Calculated properties

We ran r2SCAN meta-GGA on a vacant O site near the interface of (001)-oriented monoclinic HfO2 on amorphous SiO2 (3.5 Å into the monoclinic HfO2 from interface 2, at a site bonded to 3 Hf, Fermi level at the VBM of monoclinic HfO2, against O2 molecules) (remark: one site in one model; a nearby site is lower; a lower state of another sort isn't counted; not checked against measurements) and found that its defect formation energy in charge state +1 is 3.42 eV.
When the gas-phase dissociative ionization e⁻ + HfH(iPr)3 → Hf(iPr)3⁺ (rearranged) + H + 2 e⁻ is calculated with r2SCAN-D4//ωB97X-D3(BJ) (remark: not checked against measurements), the thermochemical threshold at 0 K is 8.37 eV.
When thermal ALD of NiAl on Al/Ni-terminated NiAl(110) from Ni(tmeda)Cl2, then Al(C2H5)3 (doses: 10 Pa for 2 s then 100 Pa for 10 s, with 5 s purges, tmeda: tetramethylethylenediamine) is calculated with a mean-field microkinetic model on optB88-vdW//rev-vdW-DF2 (worse than guessing on published processes) (remark: this model missed its lab check; the model has no sink for the precursor's carbon, so any that stays limits growth; no growth of NiAl, with solid C favoured; that may be false, as this functional puts deposition too far uphill; not yet steady), the net number of Al atoms deposited per unit area per cycle at 200 °C is 0.00 atoms/nm², the net number of Ni atoms deposited per unit area per cycle at 200 °C is 0.021 atoms/nm², the net number of Al atoms deposited per unit area per cycle at 300 °C is 0.0098 atoms/nm² and the net number of Ni atoms deposited per unit area per cycle at 300 °C is 0.0050 atoms/nm².
We ran LAK on r2SCAN geometries on a Ga atom (neighbours O at 1.84, 1.85 and 1.86 Å; nearest metal Ga at 2.94 Å; 1.66 Å from the defect) with the most spin in its sphere at an O vacancy (charge +1; the missing O was bonded to 3 Ga; nearest metals Ga at 1.7 Å, Ga at 1.8 Å, Ga at 2.1 Å, Ga at 3.1 Å and Ga at 3.1 Å) in amorphous Ga2O3 (remark: not checked against measurements; a learned potential made the glass; the isotropic part lacks core polarization; this form is never the stable one in HSE06) and found that its Fermi contact term of the ⁶⁹Ga nucleus is 2551 MHz, its principal value of A(⁶⁹Ga) with the smallest magnitude is 2474 MHz, its ⁶⁹Ga hyperfine coupling A_yy (intermediate-magnitude principal value) is 2475 MHz and its principal ⁶⁹Ga HFCC (largest in magnitude) is 2705 MHz.
We ran harmonic transition-state theory on optB88-vdW//rev-vdW-DF2 on N(CH3)3 transfer from adsorbed AlH(N(CH3)3) to the Ir(111) surface (leaving adsorbed AlH) (remark: the same calculation in rev-vdW-DF2 missed its lab check on barriers; the barrier may be far too high, as the path may not begin at the reactant's lowest pose) and found that its log10 of the backward rate constant in site⁻¹ s⁻¹ at 300 °C and unit coverages is 6.7.
When LuAgPb in P-62m (r²SCAN geometry) is calculated with HSE06 hybrid DFT, the resistivity–mean free path product for transport along a, constant-λ approximation is 135 ×10⁻¹⁶ Ω m², the resistivity–mean free path product for transport along c, constant-λ approximation is 59.3 ×10⁻¹⁶ Ω m² and the ρ_0λ from the directionally averaged conductivity in the constant-mean-free-path approximation is 94.7 ×10⁻¹⁶ Ω m².
We ran r2SCAN+rVV10 on the etch step (*Ge)SiH2F + H2O(g) → *GeH + SiH2F(OH)(g) (H2O breaking the last Si-Ge back bond) on Ge(111), with one H on each top Ge atom (1.25 nm² cell) (remark: its k-points omit Γ, so the gap may be too wide) and found that its E_LUMO of the reacted slab (E_vac = 0, any gas product removed) is -3.20 eV.
We ran r2SCAN+rVV10 on rescaled rev-vdW-DF2 geometries on S in place of one Rh atom 2.3 Å below the Al/Rh-terminated RhAl(110) surface (S relaxes off the site) (remark: the same calculation in rev-vdW-DF2 missed its lab check on pure metals) and found that its substitution energy of S for Rh (S referenced to gas-phase H2S minus H2, Rh to solid Rh) is 3.21 eV and its solute segregation energy (zero at the corresponding site 4.3 Å deep, negative where this site is more stable) is -0.97 eV.
We ran RPBE//r2SCAN+rVV10 on the ligand transfer O* + CF4 → O-CF3* + F*, which hands F to a top Zn atom (originally bonded to 3 O) on wurtzite-type ZnO(10-10), clean surface (A = 1.34 nm² per surface cell) (remark: not checked against measurements) and found that its activation barrier relative to the adsorbed state is 2.32 eV, its transition state energy with respect to the separated reactants is 2.50 eV, its E_a,rev is 3.29 eV and its effective activation energy E_a,eff (largest uphill climb from any state to a later one) is 2.50 eV.
We ran r2SCAN meta-GGA on interstitial Cl in amorphous In-Ga oxide (In:Ga = 1:5) (at a site where it rests at charge -1 as a chloride ion, with Cl bonded to Ga at 2.38 Å, In at 2.70 Å, Fermi level at the conduction band minimum, against ½Cl2) (remark: a learned potential made the glass; not checked against measurements; one site in one model) and found that its formation energy in charge state -1 is -0.59 eV.
We ran r2SCAN+rVV10 on the polar Pca2₁ phase of ZrO2 with 3.12 cat.% Mg and compensating vacancies on 1.56% of O sites (cell and ions relaxed to zero stress, single Zr31MgO63 SQS cell) (remark: not checked against measurements) and found that its unit-cell edge length a is 5.261 Å, its b-axis length is 5.059 Å and its lattice parameter c is 5.094 Å.
When an iridium atom occupying a hafnium lattice site (IrHf) in monoclinic HfO2 (M_tot = 0 μ_B at q = +1, M_tot = 1 μ_B at q = 0) is calculated with HSE06 hybrid DFT (remark: the spin is unsure), the trap level E_t − E_v (1+/0) is 1.66 eV and the trap depth E_c − E_t (1+/0) is 4.06 eV.
We ran rev-vdW-DF2 on CH2C on Si-terminated tetragonal MoSi2(112) (remark: this method missed its lab check; the surface itself rearranges) and found that its formation energy w.r.t. CH4(g) + H2(g) is 2.03 eV.
We ran r2SCAN+rVV10 on one H2 molecule in porous organosilica glass (SiCOH) with Me/Si = 2/3 (simulation cell: Si27C18O45H54) (TS at the bottleneck of a single cell, center 2.77 Å from the nearest atom of the guest-free glass, closest contact d(H···H) = 2.72 Å) (remark: the glass is a bond-switching model; the top is approximate, as no saddle converged) and found that its net Bader charge on the molecule is 0.00 e, its molecular bond length is 0.744 Å, its maximum atomic displacement of the glass is 0.08 Å and its strain energy stored in the glass is 0.00 eV.
We ran r2SCAN + SOC + Boltzmann transport with a constant relaxation time on Lu7Te in Cmcm (r2SCAN-relaxed structure, a < b < c) (remark: the same calculation in r2SCAN missed its lab check on Hall coefficients for a constant mean free path; a lower, magnetic state may exist; so anisotropic that a polycrystal's value can lie far from the mean) and found that its initial slope dρ_H/dB of the ordinary Hall resistivity for B ∥ a at 295 K (negative if electron-like) is -24.1 ×10⁻¹⁰ m³/C, its normal Hall coefficient at 295 K (low field along b, negative for n-type conduction) is 0.705 ×10⁻¹⁰ m³/C, its low-field ordinary Hall coeff. (295 K, B ∥ c, n-type negative) is -4.74 ×10⁻¹⁰ m³/C and its directional mean of the ordinary Hall coefficient for ω_cτ ≪ 1 at 295 K (R_H < 0 for electrons) is -9.38 ×10⁻¹⁰ m³/C.
When a Zn atom (neighbours O at 2.08, 2.13, 2.15 and 2.15 Å; H at 1.58 Å; nearest metal Zn at 2.73 Å; 1.58 Å from the defect) at an O vacancy holding one H (charge -1; as H on metal; the missing O was bonded to 1 In and 3 Zn; nearest metals In at 1.4 Å, Zn at 2.2 Å, Zn at 2.4 Å, Zn at 3.0 Å and In at 3.2 Å) in amorphous InGaZnO4 is calculated with r2SCAN meta-GGA (remark: not checked against measurements; a learned potential made the glass; metals trap two of the electrons, and in HSE06 such forms are almost never as stable as charge +1; includes a lasting rearrangement of the glass; without the cell's charged background, about 0.2 eV higher per unit of positive charge; with the core hole its sign may differ), the Zn 1s BE shift (initial state only) vs. mean Zn BE of the defect-free film is 0.65 eV and the defect-induced initial-state shift in the Zn 1s binding energy of the same atom is 0.37 eV.
When the gas-phase dissociative electron attachment e⁻ + AlCpCl2 → AlCl2⁻ + Cp is calculated with CCSD(T)//ωB97X-D3(BJ) (remark: not checked against measurements), the thermochemical threshold at 0 K is 1.08 eV.
We ran PBE0-D3(BJ)//ωB97X-D3(BJ) on the gas-phase dissociative electron attachment e⁻ + SiH2I → SiHI + H⁻ (remark: not checked against measurements) and found that its thermochemical threshold at 0 K is 1.98 eV.
When the bimolecular gas-phase O-transfer step from MoOCl4 + CO to MoCl4 + CO2 is calculated with ωB97M-V//ωB97X-D3(BJ) (remark: this method missed its lab check on activation energies; a far lower saddle may exist), the enthalpy of activation at 298 K (singlet pathway, from separated reactants) is 163.5 kJ/mol.
We ran harmonic transition-state theory on RPBE//rev-vdW-DF2 on the surface reaction CH3N(CH)NH2_ads → CH3NCH_ads + NH2_ads over Ru(0001) and found that its log10 of the forward rate constant in s⁻¹ at 200 °C is 11.8, its log10 of the forward rate constant in s⁻¹ at 300 °C is 12.1, its log10 of the forward rate constant in s⁻¹ at 400 °C is 12.3 and its log10 of the backward rate constant in site⁻¹ s⁻¹ at 300 °C and unit coverages is -4.0.
We ran r2SCAN+rVV10 on the etch step *AlF + *NH + HF(g) + HF(g) → *AlF-F + *NH-H + HF(g) (HF splitting its H-F bond over AlF and NH, with a second HF as the proton's relay) on AlN(10-10), with one F on each top Al and one H on each top N (0.93 nm² cell) (remark: charges from the smooth valence density) and found that its q_Bader(reacting Al) at the TS is 2.47 e and its q_Bader(reacting N) at the TS is -1.97 e.
We ran harmonic transition-state theory on rev-vdW-DF2 on the reaction CO2* → CO* + O* on Mo(111) (remark: this method missed its lab check on barriers) and found that its log10 of the forward rate constant in s⁻¹ at 200 °C is 7.4, its log10 of the forward rate constant in s⁻¹ at 300 °C is 8.4, its log10 of the forward rate constant in s⁻¹ at 400 °C is 9.1, its log10 of the backward rate constant in site⁻¹ s⁻¹ at 300 °C and unit coverages is 2.6 and its log10 γ at 300 °C, γ = reaction probability per gas-surface collision is 0.0.
When t-HfO2:Nd (P42/nmc) with 6.25% Nd on the cation sublattice and 1.56% charge-compensating V_O on the O sublattice (cell and ions relaxed to zero stress, single Hf30Nd2O63 SQS cell) is calculated with r2SCAN+rVV10 (remark: not checked against measurements; the tetragonal cell is distorted, and is tetragonal only on average), the pseudocubic lattice parameter, shortest axis is 5.103 Å, the intermediate pseudocubic lattice parameter is 5.108 Å and the longest pseudocubic axis is 5.147 Å.
We ran CCSD(T)//ωB97X-D3(BJ) on dissociative ionization of gaseous SeOBr into SeO + Br⁺ + 2 e⁻ by electron impact (remark: not checked against measurements) and found that its thermochemical threshold at 0 K is 13.41 eV.